Q: What does optB86b-vdW on r2SCAN geometries give for Rh migration by the vacancy mechanism in Ni2Al3 (space group P-3m1) (on Ni's site, paired with a vacancy of Ni) (remark: not checked against measurements; activation energies built on it missed their lab check)?
A: The E$_{m}$ in the (001) plane is 2.60 eV, the upper bound on the barrier to 3D long-range migration, E$_{m}$ is 2.65 eV and the peak energy of the highest impurity–vacancy exchange step, measured from the most strongly bound impurity–vacancy pair is 2.65 eV.

Task: estimate the r2SCAN with HSE06 band edges result for a rhodium substitutional on gallium in luzonite Ga$_{3}$AlAs$_{4}$ (space group P$\bar{4}$3m) (ordered alloy, under the most favorable growth conditions for the defect, Δμ_Rh = -1.3 eV and Δμ_Ga = -0.68 eV relative to the elemental phases) (remark: the defect may not keep this charge in a larger cell; not checked against measurements).
Answer: energy of formation for net charge -3 with the electron chemical potential at the VBM 7.29 eV

Task: estimate the r2SCAN+rVV10//rev-vdW-DF2 result for SiH2I adsorbed on Si-terminated IrSi(011) (axes b < a < c) precovered with 2.5 CH2CHCH2 per nm² (simulation cell of 1.57 nm² in the surface plane) (remark: the same calculation in rev-vdW-DF2 missed its lab check on clean surfaces).
Answer: ΔE$_{f}$ (vs. SiH$_{4}$(g), HI(g), H$_{2}$(g)) -2.75 eV

Task: estimate the r2SCAN+rVV10 result for SiH$_{2}$Cl$_{2}$/F-covered AlN(0001), 3 F per 4 top Al (molecular adsorption, coverage 1.00 nm⁻²) (remark: the slab has an unscreened polarization field; at best metastable, as a reacted form is lower in r2SCAN+rVV10; a bond of the surface opens).
Answer: length of the shortest adsorbate-to-surface Cl-Al bond 2.36 Å, largest Δr(Si–Cl) upon adsorption 0.056 Å and largest Δr(Si–H) upon adsorption -0.012 Å